a collision-limit estimate on r²SCAN-D4//PBE0-D3(BJ) predicts that the gas-phase reaction Mg(acac)2(NH3) → Mg(acac)2 + NH3 (acac: acetylacetonato) (remark: not checked against measurements) has a log10 of an upper bound on the high-pressure rate constant in s⁻¹ (200 °C) of 10.1, a log10 of an upper bound on the high-pressure rate constant in s⁻¹ (300 °C) of 11.1 and a log10 of an upper bound on the high-pressure rate constant in s⁻¹ (400 °C) of 11.8.

RPBE predicts that B at an interstitial site in the Σ3(111)[1-10] symmetric tilt grain boundary of bcc W (one boron atom for every 0.17 nm² of grain boundary, elongated normal to it at 0 K with transverse dimensions constrained, 30-site bicrystal of least width 4.5 Å, boundaries separated by 14 Å, strain based on the clean bicrystal's length, positive values tensile) has a normal stress (at 18% strain) of 38.2 GPa, a normal stress (at 21% strain) of 40.4 GPa and a normal stress (at 24% strain) of 41.3 GPa.

HSE06 on r²SCAN geometries gives an O atom (bonded to 3 Ga; 3.65 Å from the defect) at an O vacancy (charge +2; the missing O was bonded to 3 Ga; nearest metals Ga at 2.4 Å, Ga at 2.4 Å, Ga at 3.0 Å, Ga at 3.2 Å and Ga at 3.5 Å) in amorphous Ga2O3 (a-Ga2O3) (remark: such values missed their lab check; a learned potential made the glass; includes a lasting rearrangement of the glass) a quadrupole coupling C_Q of ¹⁷O of 4.64 MHz.

r²SCAN predicts that the 12 non-hydroxyl O atoms (those within 4 Å of the defect) at interstitial H (charge +1; as a hydroxyl; nearest metals Ga at 2.5 Å, Zn at 2.7 Å, Zn at 2.7 Å, In at 2.8 Å and Zn at 2.8 Å) in amorphous InGaZnO4 generated with a cooling rate of 3 K/ps (remark: not checked against measurements; a learned potential made the glass; without the cell's charged background, about 0.2 eV higher per unit of positive charge) has a mean initial-state O 1s binding-energy shift (relative to the same atoms without the defect) of 0.08 eV.

HSE06 on r²SCAN geometries predicts that a Zn atom (bonded to 4 O; 2.80 Å from the defect) at an O vacancy holding two H (charge +2; as one H on metal and a hydroxyl; the missing O was bonded to 2 Ga and 1 Zn; nearest metals Ga at 1.7 Å, Zn at 1.9 Å, Ga at 2.5 Å, Ga at 3.1 Å and In at 3.5 Å) in a-In–Ga–Zn–O with cation ratio In:Ga:Zn = 1:3:2 (remark: such values missed their lab check; a learned potential made the glass) has a quadrupole coupling C_Q of ⁶⁷Zn of -20.1 MHz.

RPBE predicts that S substituting for Si at the coincidence interface of C54 TiSi2(001) with Ta-terminated WC-type TaN(0001) (one solute atom per 1.38 nm², matched at 7:19 surface cells, rotated by 4.2°, TaN strained by -1.2% and -1.8%, with a the shortest axis and c the longest) (remark: not checked against measurements; an idealized interface, with no sites tried inside the TaN) has a segregation energy from a substitutional site in bulk TiSi2 (negative if bound) (most stable site) of -1.23 eV.

r²SCAN+rVV10//rev-vdW-DF2 gives the reaction 179/14 Ni2Si(s) + Ni(dmap)2(g) → 6/7 Ni31Si12(s) + 1/2 Si3N4(s) + SiO2(s) + 4 C(s) + 6 CH4(g) (dmap: 1-dimethylamino-2-propoxide) (remark: this method missed its lab check, putting depositions too far uphill) an electronic reaction energy of -9.88 eV, a reaction free energy with each gas at 1 bar (200 °C) of -13.60 eV, a reaction free energy with each gas at 1 bar (300 °C) of -14.26 eV and a reaction free energy with each gas at 1 bar (400 °C) of -14.91 eV.

r²SCAN+rVV10 gives W(NtBu)2(NMe2)2 adsorbed on dried amorphous SiO2, with strained, exposed Si and 1.4 free OH per nm² (adsorbed without dissociation, 0.34/nm²) (remark: this method missed its lab check; one small patch, and a learned potential made the glass; the surface is metastable, as it has a lower form) an adsorption energy (negative if bound) of -3.22 eV.

scalar-relativistic r²SCAN gives an isolated system of one neutral manganese atom and one neutral osmium atom (lowest-energy electronic solution found) an energy of the next electron configuration found above the lowest (0.8 Å apart) of 0.14 eV, an energy of the next electron configuration found above the lowest (0.9 Å apart) of 0.47 eV, an energy of the next electron configuration found above the lowest (1 Å apart) of 0.08 eV, an energy of the next electron configuration found above the lowest (1.1 Å apart) of 0.02 eV, an energy of the next electron configuration found above the lowest (1.2 Å apart) of 0.31 eV and an energy of the next electron configuration found above the lowest (1.3 Å apart) of 0.58 eV.

r²SCAN gives O impurity at the Σ7 (321)[-111] symmetric tilt grain boundary of face-centered cubic Rh (ground-state interstitial site, Γ = 1/0.81 atoms/nm²) (remark: this method missed its lab check) a segregation energy from an interstitial site in bulk Rh (negative if bound) of -1.00 eV.

ωB97X-D3(BJ) gives gaseous Bi(vinyl)⁻ (doublet, anion of: vinylbismuth) a zero-point energy of 1.088 eV, a lowest harmonic wavenumber of 229 cm-1 and a highest harmonic wavenumber of 3161 cm-1.

rev-vdW-DF2 predicts that cyclo[CH2CH2CHCHCH] on Si-terminated tetragonal MoSi2(112) (remark: the surface itself rearranges) has a net Bader charge on the adsorbate of -1.70 e, a work function change on adsorption (one adsorbate per 1.24 nm²) of -0.41 eV and a highest harmonic wavenumber of the adsorbate of 2978 cm-1.

HISS gives a dangling bond on an N atom bonded to two Si, near Si3N4/polar-Al0.25Ga0.75N interfaces (3.3 Å into the amorphous Si3N4 from interface 2, the N face, (000-1), of Al0.25Ga0.75N against Si3N4, total charge 0, reaction: N• + H2 → N-H + H) (remark: one path at one site in one model; the released atom ends up bonded, not free; an end point may not be fully relaxed; not checked against measurements) a reaction energy from separated reactants to separated products of 0.02 eV.

HSE06 on r²SCAN geometries predicts that a Ga atom (bonded to 4 O; 3.75 Å from the defect) at interstitial H (charge +1; as a hydroxyl; nearest metals Zn at 2.4 Å, Zn at 2.4 Å, In at 2.6 Å, Zn at 2.8 Å and Zn at 2.9 Å) in a-In–Ga–Zn–O with cation ratio In:Ga:Zn = 3:1:1 (remark: such values missed their lab check; a learned potential made the glass) has a quadrupole coupling C_Q of ⁷¹Ga of -25.4 MHz.

ωB97M-V//ωB97X-D3(BJ) gives the gas-phase dissociative electron attachment e⁻ + InMe(hfac) → InMe + hfac⁻ (hfac: hexafluoroacetylacetonato) (remark: not checked against measurements) a thermochemical threshold energy at 0 K of -1.30 eV.

ωB97X-D3(BJ) predicts that the gas-phase ligand exchange Ru(CH3)Cp(CO)2 + Si2H6 → RuHCp(CO)2 + CH3SiH2SiH3 has a Ru-C distance (reacting bond in the first reactant) of 2.12 Å, a Ru-C Mayer bond order (reacting bond in the first reactant) of 0.94, a Hirshfeld charge on the Ru in the first reactant of 0.33 e, a Si-H distance (reacting bond in the second reactant) of 1.49 Å, a Si-H Mayer bond order (reacting bond in the second reactant) of 0.95 and a Hirshfeld charge on the Si at the reaction site in the second reactant of 0.2 e.